Simulation summary

Crystal, Case, Theory, Remark, Result
α-cristobalite SiO2(101) surface with 4.9 single silanol groups/nm², "reaction O-H* + Ti(C5Me5)(OMe)3 → O-Ti(OMe)3* + C5Me5H (first ligand exchange), 1.63 nm² cell", r2SCAN+rVV10, -, calculated E_LUMO − E_HOMO of the thin slab before the step (surface states counted) 6.71 eV; calculated gap between the highest occupied and lowest unoccupied levels of the thin slab at the transition state (surface states included) 3.23 eV
Si(111) surface with each topmost Si atom bonded to one H atom, "etch step (*Si)GeBr3 + Br2(g) → *SiBr + GeBr4(g) (Br2 breaking the last Ge-Si back bond), 1.15 nm² cell", HSE06-D3(BJ)//r2SCAN+rVV10, "its k-points omit Γ, so the gap may be too wide", "calculated thin-slab energy gap before the reaction step, taking surface states into account 1.85 eV; highest occupied level of the slab relative to the vacuum level before reaction -5.91 eV; vacuum-referenced lowest unoccupied eigenvalue of the slab prior to the step -4.06 eV; calculated E_LUMO − E_HOMO of the reacted thin slab (surface states counted, any gas product removed) 1.85 eV; vacuum-aligned highest occupied level of the product slab, free of gaseous products -5.50 eV; vacuum-aligned lowest unoccupied level of the product slab, free of gaseous products -3.65 eV"
"bare Ge(111), with adatoms and rest atoms (2×2)", "etch step Cl2(g) → 2 Cl (each on 1 Ge) (Cl2 breaking its Cl-Cl bond), 1.66 nm² cell", HSE06-D3(BJ)//r2SCAN+rVV10, "its k-points omit Γ, so the gap may be too wide", "calculated thin-slab energy gap before the reaction step, taking surface states into account 0.86 eV; highest occupied level of the slab relative to the vacuum level before reaction -4.87 eV; vacuum-referenced lowest unoccupied eigenvalue of the slab prior to the step -4.01 eV; calculated bandgap of the thin slab with surface states in the adsorbed-product configuration 0.79 eV"
"Si0.5Ge0.5(100) surface with OH on the Si atom and H on the Ge atom of every dimer, on alternating sides of the dimer row", "etch step (*Ge)(*GeH)(*Si)Si(OH) + HCl(g) → (*Ge)(*Si)SiCl(OH) + *GeH2 (HCl breaking the Si-Ge dimer bond), at the Si that starts bonded to O at 1.66, Si at 2.36, Ge at 2.40 and Ge at 2.46 Å, whose 2.46 Å bond breaks, 1.22 nm² cell", HSE06-D3(BJ)//r2SCAN+rVV10, "its k-points omit Γ, so the gap may be too wide; one random arrangement of the alloy", "calculated thin-slab energy gap before the reaction step, taking surface states into account 1.89 eV; highest occupied level of the slab relative to the vacuum level before reaction -4.99 eV; vacuum-referenced lowest unoccupied eigenvalue of the slab prior to the step -3.10 eV; calculated E_LUMO − E_HOMO of the reacted thin slab (surface states counted, any gas product removed) 1.97 eV; vacuum-aligned highest occupied level of the product slab, free of gaseous products -5.11 eV; vacuum-aligned lowest unoccupied level of the product slab, free of gaseous products -3.14 eV"
amorphous Si3N4 with 4.3 NH2 and 4.3 NH per nm², "etch step (*N)2(*NH)Si(NH2) + HF(g) + NH3(g) → (*N)(*NH)SiF(NH2) + *NH + NH3(g) (HF breaking the Si-N back bond (to *N), with NH3 as the proton's relay), at the Si that starts bonded to N at 1.71, N at 1.71, N at 1.81 and N at 1.85 Å, whose 1.81 Å bond breaks, 1.16 nm² cell", r2SCAN+rVV10, "its edge-sharing tetrahedra may be unusually reactive; one patch of a glass that a learned potential made; one site of one small amorphous model; the surface is metastable, as it has a lower form", "calculated E_LUMO − E_HOMO of the reacted thin slab (surface states counted, any gas product removed) 3.97 eV"
clean (110) AlAs, "reaction As(CH3)3(g) → As(CH3)2* + CH3* (dissociative adsorption; As(CH3)2 goes to the As atom and CH3 to the Al atom) at two bonded surface atoms (bare Al and bare As), 1.36 nm² cell", r2SCAN+rVV10, "its k-points omit Γ, so the gap may be too wide", calculated E_LUMO − E_HOMO of the thin slab before the step (surface states counted) 1.85 eV; calculated gap between the highest occupied and lowest unoccupied levels of the thin slab at the transition state (surface states included) 0.67 eV; calculated post-reaction bandgap of the thin slab with surface states included and the products still adsorbed 1.87 eV
hydroxylated α-Al2O3(0001) slab carrying 15.3 bridging OH groups per square nanometre, "reaction O-ZrCl3* + H2O → O-ZrCl2(OH)* + HCl (co-reactant's ligand exchange; following O-H* + ZrCl4 → O-ZrCl3* + HCl; the grafted Zr is bonded to one O and two OH of the surface), 1.37 nm² cell", HSE06-D3(BJ)//r2SCAN+rVV10, -, "calculated E_LUMO − E_HOMO of the thin slab before the step (surface states counted) 5.42 eV; highest occupied level of the slab relative to the vacuum level before the reaction -7.87 eV; lowest unoccupied eigenvalue of the slab prior to the step (E_vac = 0) -2.45 eV; calculated electronic gap of the thin slab model with its surface states following the reaction and release of any volatile product 5.82 eV; vacuum-aligned highest occupied eigenvalue of the slab in the final state without any gas-phase product -7.43 eV; lowest unoccupied energy level of the product slab with respect to vacuum, without any gaseous by-product -1.60 eV"
otherwise H-covered 4H-SiC(11-20), "reaction AlCl3(g) → AlCl2* + Cl* (dissociative adsorption; AlCl2 goes to the C atom and Cl to the Si atom) at two bonded surface atoms (bare Si and bare C), 1.07 nm² cell", HSE06-D3(BJ)//r2SCAN+rVV10, "its k-points omit Γ, so the gap may be too wide; the saddle covers only a later part of the step", calculated gap between the highest occupied and lowest unoccupied levels of the thin slab at the transition state (surface states included) 4.43 eV